Calculated properties

KAs4O6I (space group P6/mmm) (biaxially strained by +0.5% in the (0001) plane) was studied in SCAN, where its electron effective mass equals 0.37 electron masses.
ScAlN2 (space group P3m1) (ε_[11-20] = -3.6%, uniaxial) was studied in GLLB-SC, where its electron effective mass equals 0.34 electron masses.
SnSiC2 (space group P3m1) was studied in r2SCAN meta-GGA, where its electron effective mass equals 0.40 electron masses.
AcCl3 (space group P63/m) (on the lattice of AcBr3) was studied in rev-vdW-DF2, where its electron effective mass equals 1.39 electron masses.
Within DFT (PBE), Pb2SeSO6 (space group Pm) is found to have an electron effective mass of 0.51 electron masses.
Mg4PdO6 (space group R-3c) was studied in r2SCAN meta-GGA, where its electron effective mass equals 0.62 electron masses.
Within DFT (PBEsol), HfO2 (space group Pca21) (at 2.5 GPa) is found to have an electron effective mass of 1.76 electron masses.
Within PBE+D3(BJ), Sn5ZnO6 (space group Pmm2) (+2% axial strain along [010] at fixed cross-section) is found to have an electron effective mass of 0.45 electron masses.
In4GaAl2P7 (space group R3m) (ε_[0001] = -2%, uniaxial) was studied in DFT (PBEsol), where its electron effective mass equals 0.14 electron masses.
Within DFT (PBE), YGe2NbO8 (space group I-4) is found to have an electron effective mass of 1.76 electron masses.
WMo3SeTe7 (space group P3m1) was studied in rVV10 (remark: doubtful), where its electron effective mass equals 0.60 electron masses.
Within WC+SOC, rock-salt AgCl (biaxially strained by +2.4% in the (111) plane) is found to have an electron effective mass of 0.25 electron masses. When unstrained AgCl (Fm-3m) is measured, the electron mass is 0.431 m_e (polaron mass, low temperature, cyclotron resonance).
AlBNAs (space group P-6m2) ((0001)-plane biaxial strain: +1%, cell clamped out of plane) was studied in LDA (VWN), where its electron effective mass equals 0.26 electron masses.
SnSi4Ge5 (space group I-4m2) (biaxially strained by +1.5% in the (001) plane) was studied in r2SCAN meta-GGA, where its electron effective mass equals 0.28 electron masses.
Within DFT-LDA, Ge2Y2Te5 (space group P-3m1) is found to have an electron effective mass of 1.04 electron masses.
Within TPSS, CaSrSn2O6 (space group P4/mmm) is found to have an electron effective mass of 0.22 electron masses.
Within r2SCAN meta-GGA, W4S7Se (space group P3m1) (ε_[11-20] = -1%, uniaxial) (remark: doubtful) is found to have an electron effective mass of 0.57 electron masses.
Within r2SCAN meta-GGA, Cu2ThN2 (space group P-3) (at 6 GPa) is found to have an electron effective mass of 5.11 electron masses.
BaSrHf2O6 (space group P4/mmm) (+6.75% shear, axes [001] and [110]) was studied in DFT (PBE) (remark: doubtful: the result may have an error that comes from the set-up or the analysis), where its electron effective mass equals 0.47 electron masses.
KLiO (space group I4/mmm) was studied in DFT (PBEsol), where its electron effective mass equals 0.49 electron masses.
SnSi5C6 (space group Cm) was studied in DFT (PBE), where its electron effective mass equals 0.30 electron masses.
Within PW91, Al6P5As (space group P3m1) is found to have an electron effective mass of 0.35 electron masses.
Within DFT-LDA, WMoTe4 (space group Pmmn) (ε_[001] = -0.75%, uniaxial) (remark: doubtful) is found to have an electron effective mass of 0.54 electron masses.
Within DFT (PBE), SnGeHf2O8 (space group Cmm2) (at a pressure of 2 GPa) is found to have an electron effective mass of 0.41 electron masses.
Within rev-vdW-DF2, Ge2SSe (space group P21/m) (ε_[100] = -0.8%, uniaxial) is found to have an electron effective mass of 0.25 electron masses.
Within r2SCAN meta-GGA, Ga4PAs3 (space group Amm2) (biaxially strained by +3% in the (001) plane) is found to have an electron effective mass of 0.06 electron masses. Experiment gives GaP0.25As0.75 (alloy, F-43m) an electron mass of 0.15 m_e (5.7e+18 carriers per cm³, 300 K, n-type, reflectivity and Faraday rotation).
Pb3SeO6 (space group Cmcm) was studied in r²SCAN+rVV10, where its electron effective mass equals 0.57 electron masses.
Within DFT (PBE), calcite CaCO3 (space group R-3c) (+2.25% shear, axes [1-100] and [0001]) (remark: doubtful) is found to have an electron effective mass of 1.81 electron masses.
Within DFT (PBEsol), CuPt-ordered InGaP2 (in the InAlP2 lattice) is found to have an electron effective mass of 0.08 electron masses. When InGaP2 (partially ordered, R3m) is measured, the electron mass is 0.08 m_e (film, from linear shift of interface free-electron to acceptor line in GaAs/InGaP2 heterostructure, magneto-photoluminescence).
AlB2N3 (space group Fmm2) (at a pressure of 1.5 GPa) was studied in DFT (PBE), where its electron effective mass equals 0.47 electron masses.
Within PW91, GaAlN2 (space group Cm) (biaxially strained by -3.6% in the (100) plane) is found to have an electron effective mass of 0.26 electron masses.
Sr4ZrTi3O12 (space group Pmmm) (+0.5% biaxial strain in the (010) plane) was studied in DFT (PBEsol), where its electron effective mass equals 0.59 electron masses.